Computed values

Within DLPNO-CCSD(T)/CBS//B3LYP-D4 plus ωB97M-V/SMD solvation, the aqueous cleavage of the Si-Si bond of SiF3-SiH3 (a cluster model of silicon) by HF (3 further explicit waters, etchant at 1 mol/L, an alternative to the lowest path found, associative path) (remark: this method missed its lab check) is found to have a free energy of activation ΔG_act (25 °C, max. rise from reactants or any prior minimum) of 124.0 kJ/mol.
the aqueous cleavage of the Ge-N bond of Ge(OH)3-NHGe(OH)3 (a cluster model of the oxidised surface of a nitride of Ge) by H3PO4 (3 further explicit waters, etchant at 1 mol/L, associative path) was studied in ωB97M-V/SMD//B3LYP-D4 (remark: this method missed its lab check), where its free energy of activation ΔG_act (25 °C, max. rise from reactants or any prior minimum) equals 15.5 kJ/mol and its log10 of the Eyring rate constant per bond (s⁻¹) at 25 °C and 1 M etchant equals 10.1.
Within ωB97M-V/SMD//B3LYP-D4, the aqueous cleavage of the Si-N bond of Si(OH)2-NH in the ring Si(OH)2NH(SiH2NH) (a cluster model of silicon nitride) by HF2⁻ (3 further explicit waters, etchant at 1 mol/L, an alternative to the lowest path found, direct path with no adduct) (remark: this method missed its lab check; ωB97M-V's Si-N barriers are far below those from measured etch rates) is found to have a free energy of activation ΔG_act (25 °C, max. rise from reactants or any prior minimum) of 45.9 kJ/mol.
Within LC-ωPBE-D3(BJ)/SMD//B3LYP-D4, the aqueous oxidation of the Si-H bond of Si(OH)-H on an edge of a ten-atom cage cut from silicon and capped with H, as on a (100) face (a cluster model of silicon) by H2O2 (3 additional explicit waters, etchant concentration 1 mol L⁻¹, via a stepwise oxidation mechanism, not the lowest route located) (remark: this method missed its lab check) is found to have a free energy of activation ΔG_act (25 °C, max. rise from reactants or any prior minimum) of 148.8 kJ/mol.
the oxidative attack of H2O2 on the Si–Si bond of the SiGe model cluster SiH(GeH3)(SiH3)-SiH3 in aqueous solution (with 3 extra explicit solvent waters and 1 molar etchant, an alternative (concerted oxidation) to the lowest-lying pathway found) was studied in PBE0-D3(BJ)/SMD//B3LYP-D4 (remark: this method missed its lab check), where its free energy of activation ΔG_act (25 °C, max. rise from reactants or any prior minimum) equals 124.5 kJ/mol.
Within PBE0-D3(BJ)/SMD//B3LYP-D4, the reaction in water of the H2F3⁻ anion with the silicon nitride model compound Si(OH)3-NHSiH3 to break the Si–N bond (microsolvated by 3 extra waters, 1 mol/L etchant, associative route) (remark: this method missed its lab check; ωB97M-V's Si-N barriers are far below those from measured etch rates) is found to have a free energy of activation ΔG_act (25 °C, max. rise from reactants or any prior minimum) of 56.6 kJ/mol and a log10 of the Eyring rate constant per bond (s⁻¹) at 25 °C and 1 M etchant of 2.9.
Within r²SCAN-D4/SMD//B3LYP-D4, the aqueous cleavage of the Si-O bond of SiH2(OSiH3)-OSiH3 (a cluster model of hydrogen silsesquioxane) by acid hydrolysis with H3O⁺ (microsolvated by 3 extra waters, 1 mol/L etchant, associative route) (remark: this method missed its lab check; probably too high, as the hydronium must stay beside the bond) is found to have a free energy of activation ΔG_act (25 °C, max. rise from reactants or any prior minimum) of 77.3 kJ/mol and a log10 of the Eyring rate constant per bond (s⁻¹) at 25 °C and 1 M etchant of -0.8.
the oxidation of GeH(GeH3)2–SiH3 (SiGe model cluster) at the Ge–Si bond by CH3COOOH(aq) (extra explicit H2O: 3, etchant: 1 mol/L, mechanism: one-step oxidation) was studied in PBE0-D3(BJ)/SMD//B3LYP-D4 (remark: this method missed its lab check; ωB97M-V's barriers for Ge and SiGe are far above those from measured etch rates), where its free energy of activation ΔG_act (25 °C, max. rise from reactants or any prior minimum) equals 96.4 kJ/mol and its log10 of the Eyring rate constant per bond (s⁻¹) at 25 °C and 1 M etchant equals -4.1.
the cleavage of the Si–N bond by aqueous OH⁻ in the Si(OH)3-N(CH3)2 cluster model of SiCN (microsolvated by 3 extra waters, 1 mol/L etchant, associative route) was studied in ωB97M-V/SMD//B3LYP-D4 (remark: this method missed its lab check; ωB97M-V's Si-N barriers are far below those from measured etch rates), where its free energy of activation ΔG_act (25 °C, max. rise from reactants or any prior minimum) equals 48.2 kJ/mol, its log10 of the Eyring rate constant per bond (s⁻¹) at 25 °C and 1 M etchant equals 4.3 and its per-bond log_10(k_TST/L mol⁻¹ s⁻¹) at 25 °C in the dilute limit equals 5.6.
Si-Si bond cleavage in SiH2(OH)-SiF3 (a cluster model of silicon) by F⁻ in aqueous solution (microsolvated by 3 extra waters, 1 mol/L etchant, associative route) was studied in PBE0-D3(BJ)/SMD//B3LYP-D4 (remark: this method missed its lab check), where its free energy of activation ΔG_act (25 °C, max. rise from reactants or any prior minimum) equals 36.2 kJ/mol and its log10 of the Eyring rate constant per bond (s⁻¹) at 25 °C and 1 M etchant equals 6.4.
Within ωB97M-V/SMD//B3LYP-D4, the aqueous InCl2(H2O)-PH2 + HCl reaction (In–P cleavage, InP cluster model) (3 additional explicit water molecules, 1 M preassociated etchant, incoming ligand binds to the metal first) (remark: this method missed its lab check; the metal has fewer neighbors than in many solids, so may react far more easily than its film; the metal may hold too few waters; ωB97M-V's barriers on metals are below measured ones) is found to have a free energy of activation ΔG_act (25 °C, max. rise from reactants or any prior minimum) of 49.0 kJ/mol and a log10 k (Eyring, per bond, k in s⁻¹, 25 °C, 1 M preassociated etchant) of 4.2.
F⁻-induced Ge–Si bond scission in the SiGe model cluster GeH2(OH)-SiH3 in water (3 additional explicit water molecules, 1 M etchant, direct pathway without an adduct, not the lowest path found) was studied in ωB97M-V/SMD//B3LYP-D4 (remark: this method missed its lab check; rough, as a constrained structure stands in for a saddle; ωB97M-V's barriers for Ge and SiGe are far above those from measured etch rates), where its free energy of activation ΔG_act (25 °C, max. rise from reactants or any prior minimum) equals 136.4 kJ/mol.
HF attack on Si(OH)2F-OH in water with cleavage of the Si-O bond (3 extra explicit H2O, [etchant] = 1 M, associative alternative to the lowest pathway found) was studied in PBE0-D3(BJ)/SMD//B3LYP-D4 (remark: this method missed its lab check), where its free energy of activation ΔG_act (25 °C, max. rise from reactants or any prior minimum) equals 45.8 kJ/mol.
Within PBE0-D3(BJ)/SMD//B3LYP-D4, the wet-etch step in which aqueous HF2⁻ and NH4⁺ together break the Si-O bond of the SiO2 model Si(OSiH3)2F-OSiH3 (with 3 extra water molecules treated explicitly, 1 mol L⁻¹ preassembled etchant, via an associative pathway) (remark: this method missed its lab check) is found to have a free energy of activation ΔG_act (25 °C, max. rise from reactants or any prior minimum) of 60.4 kJ/mol and a log10 k (Eyring, per bond, k in s⁻¹, 25 °C, 1 M preassociated etchant) of 2.2.
F⁻-induced Ge–Si bond scission in the SiGe model cluster Ge(SiH3)(OH)2-SiH3 in water (microsolvated by 2 extra waters, 1 mol/L etchant, associative route) was studied in ωB97M-V/C-PCM//B3LYP-D4 (remark: this method missed its lab check; ωB97M-V's barriers for Ge and SiGe are far above those from measured etch rates), where its free energy of activation ΔG_act (25 °C, max. rise from reactants or any prior minimum) equals 96.2 kJ/mol and its log10 of the Eyring rate constant per bond (s⁻¹) at 25 °C and 1 M etchant equals -4.1.
the aqueous cleavage of the Si-O bond of Si(CH3)2(OH)-OSiH3 (a cluster model of a low-k organosilicate) by water (3 further explicit waters, in pure water, an alternative to the lowest path found, associative path) was studied in ωB97M-V/SMD//B3LYP-D4 (remark: this method missed its lab check), where its free energy of activation ΔG_act (25 °C, max. rise from reactants or any prior minimum) equals 130.3 kJ/mol.
Within PBE0-D3(BJ)/SMD//B3LYP-D4, hydrolysis of Si(OSiH3)(OH)2–OSiH3 (a cluster mimicking SiO2) at the Si–O bond promoted by HF(aq) (microsolvated by 3 extra waters, 1 mol/L etchant, associative route) (remark: this method missed its lab check) is found to have a free energy of activation ΔG_act (25 °C, max. rise from reactants or any prior minimum) of 88.7 kJ/mol and a log10 of the Eyring rate constant per bond (s⁻¹) at 25 °C and 1 M etchant of -2.8.
Ge-Si bond oxidation in an aqueous medium with H2O2 as the oxidizing agent (SiGe represented by a Ge(SiH3)(OH)2-SiH3 cluster) (2 additional explicit waters, etchant concentration 1 mol L⁻¹, via a stepwise oxidation mechanism, not the lowest route located) was studied in ωB97M-V/C-PCM//B3LYP-D4 (remark: this method missed its lab check; ωB97M-V's barriers for Ge and SiGe are far above those from measured etch rates), where its free energy of activation ΔG_act (25 °C, max. rise from reactants or any prior minimum) equals 82.3 kJ/mol.
the aqueous cleavage of the Si-N bond of Si(NH2)2F-NHSiH3 (a cluster model of silicon nitride) by HO2⁻ (keeping its O-O bond) (microsolvated by 3 extra waters, 1 mol/L etchant, associative route) was studied in LC-ωPBE-D3(BJ)/SMD//B3LYP-D4 (remark: this method missed its lab check; probably overstates the barrier, as another protonated group would leave first; ωB97M-V's Si-N barriers are far below those from measured etch rates), where its Gibbs free energy barrier at 25 °C (largest rise from the reactants or any preceding minimum, including off-path minima) equals 51.9 kJ/mol and its log10 of the Eyring rate constant per bond (s⁻¹) at 25 °C and 1 M etchant equals 3.7.
Within ωB97M-V/C-PCM//B3LYP-D4, the aqueous cleavage of the Si-O bond of Si(OH)2-O in the ring Si(OH)2O(Si(OH)2O)2 (a cluster model of strained SiO2) by water (helped by H3PO4) (3 additional explicit water molecules, 1 M etchant, direct pathway without an adduct, not the lowest path found) (remark: this method missed its lab check) is found to have a free energy of activation ΔG_act (25 °C, max. rise from reactants or any prior minimum) of 89.6 kJ/mol.
acid hydrolysis of the Ge–O bond in the GeO2 cluster model Ge(OH)F2-OGe(OH)3 by aqueous H3O⁺ (3 extra explicit H2O, [etchant] = 1 M, associative alternative to the lowest pathway found) was studied in ωB97M-V/SMD//B3LYP-D4 (remark: this method missed its lab check; probably too high, as the hydronium must stay beside the bond), where its free energy of activation ΔG_act (25 °C, max. rise from reactants or any prior minimum) equals 55.8 kJ/mol.
Within ωB97M-V/SMD//B3LYP-D4, the wet-etch step in which HF and H3O⁺ in water jointly break the Ge-O bond of the GeO2 cluster model GeCl3-OGeH3 (with 3 extra water molecules treated explicitly, 1 mol L⁻¹ preassembled etchant, via an associative pathway) (remark: this method missed its lab check) is found to have a free energy of activation ΔG_act (25 °C, max. rise from reactants or any prior minimum) of 47.3 kJ/mol and a log10 k (Eyring, per bond, k in s⁻¹, 25 °C, 1 M preassociated etchant) of 4.5.
the aqueous cleavage of the Si-C bond of Si(OH)3-CH2NH2 (a cluster model of a low-k film, as made or after a plasma) by water (+3 explicit H2O, pure H2O, associative) was studied in ωB97M-V/SMD//B3LYP-D4 (remark: this method missed its lab check), where its free energy of activation ΔG_act (25 °C, max. rise from reactants or any prior minimum) equals 100.8 kJ/mol and its log10 of the Eyring rate constant per bond (s⁻¹) in pure water at 25 °C equals -4.9.
the aqueous oxidation of the Si-As bond of Si(OH)3-AsH2 (a cluster model of arsenic-doped silicon) by peracetic acid (3 further explicit waters, etchant at 1 mol/L, multistep oxidation) was studied in LC-ωPBE-D3(BJ)/SMD//B3LYP-D4 (remark: this method missed its lab check; B3LYP-D4 and ωB97M-V disagree, so the saddle may be misplaced), where its free energy of activation ΔG_act (25 °C, max. rise from reactants or any prior minimum) equals 104.2 kJ/mol and its log10 of the Eyring rate constant per bond (s⁻¹) at 25 °C and 1 M etchant equals -5.5.
Within ωB97M-V/SMD//B3LYP-D4, the aqueous cleavage of the Si-O bond of Si(OH)2-O in the ring Si(OH)2O(SiH2O)2 (a cluster model of strained SiO2) by F⁻ (microsolvated by 3 extra waters, 1 mol/L etchant, associative route) (remark: this method missed its lab check) is found to have a free energy of activation ΔG_act (25 °C, max. rise from reactants or any prior minimum) of 43.7 kJ/mol, a log10 of the Eyring rate constant per bond (s⁻¹) at 25 °C and 1 M etchant of 5.1 and a per-bond log_10(k_TST/L mol⁻¹ s⁻¹) at 25 °C in the dilute limit of 5.1.
Within r²SCAN-D4/SMD//B3LYP-D4, the aqueous Ge(OH)3-OGe(OH)3 + H3PO4 reaction (Ge–O cleavage, GeO2 cluster model) (microsolvated by 3 extra waters, 1 mol/L etchant, associative route) (remark: this method missed its lab check) is found to have a free energy of activation ΔG_act (25 °C, max. rise from reactants or any prior minimum) of 24.5 kJ/mol and a log10 of the Eyring rate constant per bond (s⁻¹) at 25 °C and 1 M etchant of 8.5.
Within PBE0-D3(BJ)/SMD//B3LYP-D4, the cleavage of the Si–O bond by aqueous NH2O⁻ in the SiF3-OSi(OH)3 cluster model of SiO2 (3 extra explicit H2O, [etchant] = 1 M, associative alternative to the lowest pathway found) (remark: this method missed its lab check) is found to have a free energy of activation ΔG_act (25 °C, max. rise from reactants or any prior minimum) of 59.7 kJ/mol.
the aqueous cleavage of the Si-N bond of Si(OH)2-NH in the ring Si(OH)2NH(SiH2NH)3 (a cluster model of silicon nitride) by water (helped by H3PO4) (3 further explicit waters, etchant at 1 mol/L, associative path) was studied in PBE0-D3(BJ)/SMD//B3LYP-D4 (remark: this method missed its lab check; ωB97M-V's Si-N barriers are far below those from measured etch rates), where its free energy of activation ΔG_act (25 °C, max. rise from reactants or any prior minimum) equals 48.9 kJ/mol and its log10 of the Eyring rate constant per bond (s⁻¹) at 25 °C and 1 M etchant equals 4.2.
Within ωB97M-V/C-PCM//B3LYP-D4, the wet-etch step in which aqueous OH⁻ cleaves the Ge-H bond of the Ge cluster model Ge(GeH3)2F-H (3 extra explicit H2O, [etchant] = 1 M, associative alternative to the lowest pathway found) (remark: this method missed its lab check; ωB97M-V's barriers for Ge and SiGe are far above those from measured etch rates) is found to have a free energy of activation ΔG_act (25 °C, max. rise from reactants or any prior minimum) of 100.5 kJ/mol.
Within r²SCAN-D4/SMD//B3LYP-D4, the aqueous cleavage of the Si-Si bond of Si(AsH2)(SiH3)(OH)-SiH3 (a cluster model of silicon with arsenic) by F⁻ (microsolvated by 3 extra waters, 1 mol/L etchant, associative route) (remark: this method missed its lab check) is found to have a free energy of activation ΔG_act (25 °C, max. rise from reactants or any prior minimum) of 71.9 kJ/mol and a log10 of the Eyring rate constant per bond (s⁻¹) at 25 °C and 1 M etchant of 0.2.
Within LC-ωPBE-D3(BJ)/SMD//B3LYP-D4, the aqueous cleavage of the Sn-O bond of Sn(OH)3-OGa(OH)2(H2O) (a cluster model of an oxide of In, Ga, Zn or Sn, such as IGZO or ITO) by F⁻ (3 further explicit waters, etchant at 1 mol/L, a path on which the metal first binds the new group) (remark: this method missed its lab check; the metal has fewer neighbors than in many solids, so may react far more easily than its film; the metal may hold too few waters; ωB97M-V's barriers on metals are below measured ones; forms with a further bridge, which can be much lower, were left out) is found to have a free energy of activation ΔG_act (25 °C, max. rise from reactants or any prior minimum) of 47.3 kJ/mol and a log10 of the Eyring rate constant per bond (s⁻¹) at 25 °C and 1 M etchant of 4.5.
the cleavage of the Si-O bond in the hydrogen silsesquioxane model cluster SiH2(OH)-OSiH3 by aqueous H3PO4 (3 extra explicit H2O, [etchant] = 1 M, associative alternative to the lowest pathway found) was studied in r²SCAN-D4/SMD//B3LYP-D4 (remark: this method missed its lab check), where its free energy of activation ΔG_act (25 °C, max. rise from reactants or any prior minimum) equals 61.5 kJ/mol.